Computed values

HCOOH* → HCO* + OH* on (CH3)3CN-precovered Mo(110) (1.7 (CH3)3CN/nm²), slab area 1.75 × 10⁻¹⁴ cm² per cell
functional: rev-vdW-DF2
remark: this method missed its lab check on clean surfaces' barriers; any barrier to entering the layer is left out
apparent activation energy relative to the gas-phase reactant: -1.46 eV

Ge(001)-(2×1):Cl surface, apart from the reacting sites, reaction BCl3(g) → BCl2* + Cl* (dissociative adsorption) at the two atoms of one dimer (bare Ge and bare Ge), slab model with a 2.56 nm² lateral cell
functional: r²SCAN+rVV10
remark: this method missed its lab check on barriers; a barrierless path may exist
transition-state energy relative to the adsorbed state: 0.12 eV
transition-state energy relative to the separated reactants: -0.43 eV
ΔE‡_rev: 0.78 eV
overall energy barrier (largest rise from any state to a later one): 0.12 eV

4H-carborundum [P6_3mc, No. 186], Mg–B defect pair (Mg_Si–B_Si), 4H polytype, charge 0, spin 3/2, on the quasi-cubic site of Si and the quasi-cubic site of Si, about C1 symmetry, nucleus: Si with 4 C at 1.88 to 1.90 Å, 1.88 Å from the atom with the most spin
functional: HSE06
remark: the ground state is unsure
Voronoi spin population of the atom: 0.006 electrons
atomic s spin population ρs (PAW sphere): -0.004 electrons
p-orbital spin population in the atom's PAW sphere: -0.005 electrons
d-orbital spin population in the atom's PAW sphere: 0.011 electrons

(0001) surface of β-Si3N4 with OH and NH coverages of 6.0 and 6.0 nm⁻², Cl atom (bonded to Si; accepting 2 H bonds from O) of intact adsorbed Si2Cl6, adsorbed at an areal density of 0.67/nm²
functional: HSE06 ΔSCF on r²SCAN+rVV10 geometries
remark: its lab check passed, but had no case like this; the surface is metastable, as it has a lower form; partly dissociated, with a bond stretched by over 18%; a bond of the surface opens
BE(Cl 2p3/2) relative to E_vac of the surface prior to adsorption (single-line experimental calibration): 203.73 eV

amorphous SiO2 with 4.1 OH per nm², band of the umbrella of CH3 bonded to C (one mode per cell) at the reacting site before the step O-H* + O-Si(nPr)Cl2* → (O)2Si(nPr)Cl* + HCl (earlier: Si(nPr)Cl3 binds at O-H and loses Cl as HCl), 1.5 nm² cell
functional: rev-vdW-DF2
remark: such values missed their lab check in r2SCAN+rVV10; one small patch, and a learned potential made the glass
harmonic wavenumber: 1361 cm-1

the aqueous cleavage of the Ge-Si bond of GeH(SiH3)(OH)-SiH3 (a cluster model of SiGe) by water (helped by H3PO4), 3 further explicit waters, etchant at 1 mol/L, direct path with no adduct
functional: PBE0-D3(BJ)/SMD//B3LYP-D4
remark: this method missed its lab check; in ωB97M-V/SMD it lies below a neighboring minimum, so is no barrier from that side
Gibbs energy ΔG of transition state 2 (transfer of hydrogen) relative to the infinitely separated reactants at 25 °C: 155.1 kJ mol⁻¹
ΔG(TS3, 2 H transfers) vs. separated reactants at 25 °C: 151.4 kJ mol⁻¹

the aqueous equilibrium [Pt(C2O4)(H2O)2] + C2O4²⁻ ⇌ [Pt(C2O4)2]²⁻ + 2 H2O, ligand, in any protonation state: oxalate
functional: DLPNO-CCSD(T)/CBS//B3LYP-D4 plus ωB97M-V/SMD solvation with no outer waters
remark: the same calculation in ωB97M-V/SMD missed its lab check; the method's mean absolute error on like measurements is 9.5 log units
log K for binding at 25 °C: 18.9

inward diffusion of Si at the ferromagnetic Ni(100) surface, 1.8 Si atoms/nm², from its most stable site on the surface to that 2.15 to 4.3 Å deep
functional: r²SCAN+rVV10 on rescaled rev-vdW-DF2 geometries
remark: not checked against measurements; the saddle leads to a state with a displaced host atom
ZPE-uncorrected overall barrier: 3.82 eV